First-principles data

TlCuSnN$_{2}$ (space group P$\bar{4}$m2, #115) | DFT (PBEsol) | E$_{f}$ 0.63 eV atom⁻¹
BaMnGe$_{2}$ (space group I4/mmm, #139) | DFT (PBE) (remark: doubtful: it includes the strain energy of another functional's geometry) | E$_{f}$ -0.21 eV atom⁻¹
TaPtSe2Te2 (space group P2/m) | PET-OMat-S (machine-learned potential) (remark: doubtful: it includes the strain energy of another functional's geometry) | E$_{f}$ -0.31 eV atom⁻¹
WMoSe$_{4}$ (space group P$\bar{6}$m2, #187) | rev-vdW-DF2 | E$_{f}$ -0.62 eV atom⁻¹
RbLi2FeO3 (space group Cmcm) | PBE+U | E$_{f}$ -1.81 eV atom⁻¹
Mo$_{3}$WSe$_{8}$, free-standing 2D crystal | DFT (PBE) | E$_{f}$ -0.55 eV atom⁻¹
Ru$_{2}$Ir (space group P$\bar{3}$m1, #164) | RPBE (remark: doubtful: it includes the strain energy of another functional's geometry) | E$_{f}$ 0.02 eV atom⁻¹
Ba2HfPbO6 (space group I4/m) | optB88-vdW | E$_{f}$ -2.87 eV atom⁻¹
ScInO$_{3}$ (space group R$\bar{3}$c, #167) | DFT (PBE) | E$_{f}$ -2.40 eV atom⁻¹
MnMoO3F2 (space group Cmcm) | PBE+U | E$_{f}$ -2.43 eV atom⁻¹
K$_{2}$MoCl$_{3}$Br$_{3}$ (space group R3m, #160) | AM05 (remark: doubtful: it includes the strain energy of another functional's geometry) | E$_{f}$ -1.39 eV atom⁻¹
Si$_{2}$HfMo$_{2}$N$_{5}$ (space group R3m, #160) | DFT (PBEsol) | E$_{f}$ -0.65 eV atom⁻¹
Pb$_{4}$Bi$_{2}$O$_{9}$ (space group P$\bar{3}$m1, #164) | DFT (PBE) | E$_{f}$ -0.91 eV atom⁻¹
Zn$_{2}$HfSiO$_{6}$ (space group P2$_{1}$/c, #14) | SevenNet-0 (machine-learned potential) | E$_{f}$ -2.33 eV atom⁻¹
TiN (titanium nitride) (space group P$\bar{6}$m2, #187) | DFT (PBEsol) | E$_{f}$ -1.60 eV atom⁻¹; vs measured: TiN (Fm-3m): formation enthalpy = -337.86 kJ/mol (298 K)
Zn$_{2}$SnGeO$_{6}$ (space group R3, #146) | r2SCAN meta-GGA | E$_{f}$ -1.71 eV atom⁻¹
cubic double perovskite barium bismuthate | r2SCAN meta-GGA | E$_{f}$ -2.01 eV atom⁻¹
Cd$_{3}$ZnSe$_{4}$ (space group Pm, #6) | DFT-LDA | E$_{f}$ -0.55 eV atom⁻¹
TaRuCoPt (space group P4mm, #99) | MS2 (remark: doubtful: it includes the strain energy of another functional's geometry) | E$_{f}$ -0.18 eV atom⁻¹
FeBNP (space group P$\bar{6}$m2, #187) | DFT-LDA (remark: not the ground state) | E$_{f}$ 0.14 eV atom⁻¹
Ta$_{8}$Nb$_{2}$Ge$_{5}$ (space group C2/m, #12) | DFT (PBE) (remark: doubtful: it includes the strain energy of another functional's geometry) | E$_{f}$ 0.11 eV atom⁻¹
CoRu$_{3}$Ni$_{2}$Si$_{3}$ (space group I$\bar{4}$m2, #119) | r2SCAN meta-GGA | E$_{f}$ 0.02 eV atom⁻¹
MgHg$_{3}$S$_{2}$Se$_{2}$ (space group P3m1, #156) | DFT (PBEsol) (remark: doubtful: it includes the strain energy of another functional's geometry) | E$_{f}$ -0.42 eV atom⁻¹
Cu$_{2}$HgSiO$_{4}$ (space group P$\bar{3}$m1, #164) | rVV10 (remark: doubtful: it includes the strain energy of another functional's geometry) | E$_{f}$ -0.70 eV atom⁻¹